Compound; Symmetry; System; Theory; Remark; Result
monoclinic Al₂SrO₄; -; -1% biaxial strain in the (100) plane; r2SCAN; -; "energy relative to the unstrained cell 1.378 meV/atom; mean in-plane stress, positive in tension -1.373 GPa"
TiHfGe; P4/nmm, #129; +3% biaxial strain in the (110) plane, other dimensions held; PET-OMAD-S (machine-learned potential); -; "energy relative to the unstrained cell 28.54 meV/atom; mean in-plane stress, positive in tension 8.290 GPa"
B-Ta₂O₅; -; +1.5% biaxial strain in the (001) plane, other dimensions held; PBEsol; -; "energy relative to the unstrained cell 4.891 meV/atom; mean in-plane stress, positive in tension 5.029 GPa"
scheelite VScO₄; -; -0.8% uniaxial strain along [110]; PBEsol; -; "energy relative to the unstrained cell 0.067 meV/atom; uniaxial stress, positive in tension -0.237 GPa"
Hg₃Zn₄Se₃Te₄; R3m, #160; -1% biaxial strain in the (0001) plane; SevenNet-0 (machine-learned potential); -; "energy relative to the unstrained cell 1.141 meV/atom; mean in-plane stress, positive in tension -0.618 GPa"
Cu₁₁Co; C2/m, #12; +4.5% biaxial strain in the (010) plane, other dimensions held; SevenNet-0 (machine-learned potential); -; "energy relative to the unstrained cell 39.21 meV/atom; mean in-plane stress, positive in tension 10.43 GPa"
TiGa₄O₈; C2/m, #12; +4.5% shear strain between [001] and [010]; PBEsol; -; "energy relative to the unstrained cell 5.538 meV/atom; shear stress 3.493 GPa"
Pd₄ZrHf₃Ge₄; Pm, #6; -0.5% biaxial strain in the (001) plane; PET-OMat-S (machine-learned potential); -; "energy relative to the unstrained cell 0.706 meV/atom; mean in-plane stress, positive in tension -1.332 GPa"
V₂NbGe₆; C222, #21; -2.25% biaxial strain in the (010) plane, other dimensions held; SevenNet-0 (machine-learned potential); -; "energy relative to the unstrained cell 18.42 meV/atom; mean in-plane stress, positive in tension -9.112 GPa"
AlYCO; R3̄m, #166; -1.6% uniaxial strain along [11-20]; SevenNet-l3i5 (machine-learned potential); -; "energy relative to the unstrained cell 2.565 meV/atom; uniaxial stress, positive in tension -3.818 GPa"
W₄Ge₃Si₅; Cm, #8; +3.6% biaxial strain in the (010) plane; PET-MAD-S 1.6 (machine-learned potential); -; "energy relative to the unstrained cell 49.73 meV/atom; mean in-plane stress, positive in tension 14.96 GPa"
SnIn2GeP4; Fmm2; +1.5% biaxial strain in the (001) plane; PET-OMAD-S (machine-learned potential); -; "energy relative to the unstrained cell 2.633 meV/atom; mean in-plane stress, positive in tension 1.131 GPa"
monoclinic BiBaO₃; C2/m, #12; -1.5% biaxial strain in the (001) plane; PET-OMAD-S (machine-learned potential); -; "energy relative to the unstrained cell 3.645 meV/atom; mean in-plane stress, positive in tension -2.406 GPa"
NbAs; I4₁md, #109; -2.25% uniaxial strain along [110]; rVV10; -; "energy relative to the unstrained cell 9.283 meV/atom; uniaxial stress, positive in tension -7.074 GPa"
GaInB₂As₄; P1, #1; +0.75% biaxial strain in the (001) plane; SevenNet-0+D3(BJ) (machine-learned potential); -; "energy relative to the unstrained cell 0.496 meV/atom; mean in-plane stress, positive in tension 0.516 GPa"
Cu₃Rh; I4/mmm, #139; +2.4% shear strain between [100] and [001]; SevenNet-0 (machine-learned potential); -; "energy relative to the unstrained cell 1.891 meV/atom; shear stress 1.970 GPa"
PbSrBaF₆; Imm2, #44; +2% uniaxial strain along [100], other dimensions held; r2SCAN; -; "energy relative to the unstrained cell 1.630 meV/atom; uniaxial stress, positive in tension 2.033 GPa"
Na3TaF8; C2/c; +2% biaxial strain in the (100) plane, other dimensions held; PET-OMat-S+D3(BJ) (machine-learned potential); -; "energy relative to the unstrained cell 2.933 meV/atom; mean in-plane stress, positive in tension 1.800 GPa"
B20 CoGe; P213; -1.2% biaxial strain in the (001) plane; PBEsol; -; "energy relative to the unstrained cell 3.490 meV/atom; mean in-plane stress, positive in tension -3.812 GPa"
Ba6ZrO8; Fm-3m; +2.25% shear strain between [110] and [001]; r2SCAN; -; "energy relative to the unstrained cell 1.340 meV/atom; shear stress 0.908 GPa"
La₄SiGeBr₄; P2/m, #10; +3.6% shear strain between [100] and [010]; r2SCAN+D3(BJ); -; "energy relative to the unstrained cell 3.357 meV/atom; shear stress 0.886 GPa"
CoMnGe; P6₃/mmc, #194; -1.5% uniaxial strain along [11-20]; MACE-MPA-0 (machine-learned potential); -; "energy relative to the unstrained cell 2.128 meV/atom; uniaxial stress, positive in tension -3.593 GPa"
InN; P4₂/mnm, #136; -1% biaxial strain in the (001) plane; TM; -; "energy relative to the unstrained cell 1.405 meV/atom; mean in-plane stress, positive in tension -1.145 GPa"
SnIn₂AgAu₂; R3m, #160; -3.6% biaxial strain in the (0001) plane; PBEsol; doubtful; energy relative to the unstrained cell 14.94 meV/atom
orthorhombic tridymite (SiO2); C2221; +1% uniaxial strain along [100]; WC; -; "energy relative to the unstrained cell 0.178 meV/atom; uniaxial stress, positive in tension 0.515 GPa"
Ti₃Si₄C₇; R3m, #160; +1.6% biaxial strain in the (0001) plane; PBEsol; -; "energy relative to the unstrained cell 7.508 meV/atom; mean in-plane stress, positive in tension 6.500 GPa"
h-BN; P6₃/mmc, #194; -3% biaxial strain in the (0001) plane; rev-vdW-DF2; -; "energy relative to the unstrained cell 59.23 meV/atom; mean in-plane stress, positive in tension -37.80 GPa"
AlGa₂In₄As₇; C2, #5; +0.8% biaxial strain in the (001) plane; MACE-MPA-0 (machine-learned potential); -; "energy relative to the unstrained cell 0.903 meV/atom; mean in-plane stress, positive in tension 0.668 GPa"
Zn₅Hg₃S₆Te₂; P3m1, #156; -1% uniaxial strain along [0001]; r2SCAN; -; "energy relative to the unstrained cell 0.683 meV/atom; uniaxial stress, positive in tension -0.908 GPa"
Sn₄CuNi₂; R3̄m, #166; +2% biaxial strain in the (0001) plane; PET-OMAD-S (machine-learned potential); -; "energy relative to the unstrained cell 6.506 meV/atom; mean in-plane stress, positive in tension 2.776 GPa"
Zn2OCl2; Fddd; +1.5% uniaxial strain along [001]; r2SCAN; -; "energy relative to the unstrained cell 1.215 meV/atom; uniaxial stress, positive in tension 1.444 GPa"
ZnCd₂MgTe₄; R3m, #160; -1.5% biaxial strain in the (0001) plane; PET-OMAD-S (machine-learned potential); -; "energy relative to the unstrained cell 3.355 meV/atom; mean in-plane stress, positive in tension -1.113 GPa"